Simulation summary

* Y2IrPdIn4 (space group Amm2): r2SCAN avg. Bader charge (Y) 1.69 e, avg. Bader charge (Ir) -1.75 e, avg. Bader charge (Pd) -1.30 e, avg. Bader charge (In) -0.08 e
* orthorhombic RuCo (space group Pmma, orthorhombic): r2SCAN avg. Bader charge (Co) 0.15 e, avg. Bader charge (Ru) -0.15 e
* rhombohedral Al2CeLaO6 (space group R32, rhombohedral): r²SCAN+U avg. Bader charge (La) 2.15 e, avg. Bader charge (Ce) 2.14 e, avg. Bader charge (Al) 2.59 e, avg. Bader charge (O) -1.58 e
* ZrTaRu2 (space group P4/mmm): r2SCAN avg. Bader charge (Zr) 1.57 e, avg. Bader charge (Ta) 1.09 e, avg. Bader charge (Ru) -1.33 e
* monoclinic InNi2Mg8 (space group C2/m, monoclinic): r2SCAN avg. Bader charge (Mg) 1.34 e, avg. Bader charge (Ni) -4.02 e, avg. Bader charge (In) -2.65 e
* LaNiCu4 (space group P-6m2): r2SCAN avg. Bader charge (La) 1.45 e, avg. Bader charge (Ni) -0.39 e, avg. Bader charge (Cu) -0.26 e
* Pd4Cu3Ag2 (space group C2/m): r2SCAN avg. Bader charge (Pd) -0.21 e, avg. Bader charge (Cu) 0.24 e, avg. Bader charge (Ag) 0.06 e
* monoclinic MnAcRbSe3 (space group P2_1/m, monoclinic): r²SCAN+rVV10 avg. Bader charge (Rb) 0.82 e, avg. Bader charge (Mn) 1.02 e, avg. Bader charge (Ac) 2.00 e, avg. Bader charge (Se) -1.28 e
* RhZnGe (space group P4/nmm): r2SCAN avg. Bader charge (Rh) -0.60 e, avg. Bader charge (Zn) 0.22 e, avg. Bader charge (Ge) 0.38 e
* orthorhombic Ga8In3Ag3 (space group Immm, orthorhombic): r2SCAN avg. Bader charge (Ag) -0.26 e, avg. Bader charge (In) 0.37 e, avg. Bader charge (Ga) -0.04 e
* Cs2NpTa3O12 (space group R-3m): r2SCAN avg. Bader charge (Cs) 0.92 e, avg. Bader charge (Np) 2.99 e, avg. Bader charge (Ta) 3.06 e, avg. Bader charge (O) -1.17 e
* monoclinic C16H14BN6Tl (space group P2_1, monoclinic): r²SCAN+rVV10 avg. Bader charge (Tl) 0.73 e, avg. Bader charge (B) 2.06 e, avg. Bader charge (C) 0.23 e, avg. Bader charge (N) -1.03 e, avg. Bader charge (H) -0.02 e
* NbPt8 (space group I4/mmm): r2SCAN avg. Bader charge (Nb) 1.80 e, avg. Bader charge (Pt) -0.22 e
* Y2FeCuC (space group P4/mmm): r2SCAN avg. Bader charge (Y) 1.66 e, avg. Bader charge (Fe) -0.10 e, avg. Bader charge (Cu) -1.37 e, avg. Bader charge (C) -1.86 e
* orthorhombic Co2Mg9Y6 (space group Pnnm, orthorhombic): r2SCAN avg. Bader charge (Y) 1.28 e, avg. Bader charge (Co) -2.42 e
* KAu(SeO4)2 (space group C2/m): r2SCAN avg. Bader charge (K) 0.92 e, avg. Bader charge (Au) 1.33 e, avg. Bader charge (Se) 2.90 e, avg. Bader charge (O) -1.01 e
* rhombohedral GaAu2Mg4 (space group R-3m, rhombohedral): r2SCAN avg. Bader charge (Mg) 1.55 e, avg. Bader charge (Au) -2.58 e, avg. Bader charge (Ga) -1.05 e
* tetragonal CdHgMg2Se4 (space group I-42m, tetragonal): r²SCAN+rVV10 avg. Bader charge (Mg) 1.65 e, avg. Bader charge (Hg) 0.44 e, avg. Bader charge (Cd) 0.81 e, avg. Bader charge (Se) -1.14 e
* orthorhombic PaAgS3 (space group Pmc2_1, orthorhombic): r2SCAN avg. Bader charge (Ag) 0.50 e, avg. Bader charge (Pa) 2.28 e, avg. Bader charge (S) -0.93 e
* tetragonal Ir9CrW2 (space group P4/mmm, tetragonal): r2SCAN avg. Bader charge (W) 1.37 e, avg. Bader charge (Cr) 1.13 e, avg. Bader charge (Ir) -0.43 e
* MnPd6Ga3 (space group P21/m): r2SCAN avg. Bader charge (Mn) 0.86 e, avg. Bader charge (Pd) -0.45 e, avg. Bader charge (Ga) 0.62 e
* HfAgGe (space group I4/mmm): r2SCAN avg. Bader charge (Hf) 1.54 e, avg. Bader charge (Ag) -0.25 e, avg. Bader charge (Ge) -1.28 e
* orthorhombic RhCe2N3 (space group Immm, orthorhombic): r2SCAN avg. Bader charge (Ce) 1.93 e, avg. Bader charge (Rh) 0.47 e, avg. Bader charge (N) -1.44 e
* tetragonal Rh3CoFe4 (space group P4/mmm, tetragonal): r2SCAN avg. Bader charge (Fe) 0.56 e, avg. Bader charge (Co) -0.21 e, avg. Bader charge (Rh) -0.68 e
* triclinic C15H15F3N4O2 (space group P-1, triclinic): r²SCAN+rVV10 avg. Bader charge (C) 0.42 e, avg. Bader charge (H) 0.18 e, avg. Bader charge (O) -1.27 e, avg. Bader charge (N) -1.10 e, avg. Bader charge (F) -0.68 e
* monoclinic InTa2Ti4 (space group C2/m, monoclinic): r2SCAN avg. Bader charge (Ti) 0.69 e, avg. Bader charge (Ta) -0.77 e, avg. Bader charge (In) -1.21 e
* rhombohedral BaP2TeO8 (space group R32, rhombohedral): r2SCAN avg. Bader charge (Ba) 1.72 e, avg. Bader charge (P) 3.86 e, avg. Bader charge (Te) 2.57 e, avg. Bader charge (O) -1.50 e
* half-Heusler BiCoZr: r2SCAN avg. Bader charge (Zr) 1.46 e, avg. Bader charge (Co) -0.91 e, avg. Bader charge (Bi) -0.55 e
* hexagonal ordered PtSb0.75As0.25 (space group P-6m2, hexagonal): r2SCAN avg. Bader charge (Pt) -0.61 e, avg. Bader charge (Sb) 0.75 e, avg. Bader charge (As) 0.19 e
* PrIr3B2 (space group P6/mmm): r2SCAN avg. Bader charge (Pr) 1.62 e, avg. Bader charge (Ir) -0.55 e, avg. Bader charge (B) 0.02 e
* tetragonal Pd4MgSb2 (space group P4/mmm, tetragonal): r2SCAN avg. Bader charge (Mg) 1.62 e, avg. Bader charge (Pd) -0.54 e, avg. Bader charge (Sb) 0.26 e
* orthorhombic AuLiSe (space group Fddd, orthorhombic): r2SCAN avg. Bader charge (Li) 0.90 e, avg. Bader charge (Au) -0.08 e, avg. Bader charge (Se) -0.82 e